Computed values

MgLaZn2In (space group I-4m2), (100) surface, 4.4 Å film by HSE06 hybrid DFT (remark: doubtful: it includes the strain energy of another functional's geometry) → surface energy γ 1.02 J m⁻²
rhombohedral HgZn5S4Te2 (space group #146), Cl_S defect (site 1 of 2), 1 in 8 by DFT-LDA (remark: doubtful: it includes the strain energy of another functional's geometry) → substitutional energy 0.58 eV
post-perovskite MgGeO3(110) surface, 8.1 Å film by r2SCAN meta-GGA → surface energy γ 1.70 J m⁻²
triclinic Sn6CGe5 (space group #1), Si_Ge defect (site 5 of 5), 1 in 10 by rMS-RPBEl (remark: doubtful: it includes the strain energy of another functional's geometry) → substitutional energy 0.29 eV
Sc4IrPt2Zn (space group R-3m) by DFT (PBEsol) → density of electronic states g(E) within roughly 0.4 eV on either side of the Fermi level 0.594 states/eV per atom
monoclinic In3Bi3TeSe5 (space group #8) by HSE06 hybrid DFT → cell volume per atom 31.1 A^3/atom
triclinic CuAg3Pb2Te6 (space group #1) by AM05 (remark: doubtful: it includes the strain energy of another functional's geometry) → E_f 0.08 eV atom⁻¹
orthorhombic V2TiMoO8 (space group #35) by HSE06 hybrid DFT (remark: doubtful: it includes the strain energy of another functional's geometry) → E_f -2.55 eV atom⁻¹
rhombohedral SnHgS2(11-20) surface (space group #166), 3.6 Å film by PET-OMAD-S (machine-learned potential) → surface energy γ 0.22 J m⁻²
Mg3ScPt12 (space group P4/mmm), neutral Sc-on-Mg antisite (site 2 of 2), 32-atom cell, from the pure elements by DFT (PBEsol) → ΔE_f -1.97 eV
tetragonal Y2Cu4GaAl3 (space group #115), Ge_Ga defect, 1 in 4 by MACE-MPA-0 (machine-learned potential) → substitutional energy -0.02 eV
monoclinic Sr3Mg2Zn7 (space group #12) by r2SCAN meta-GGA → E_f -0.18 eV atom⁻¹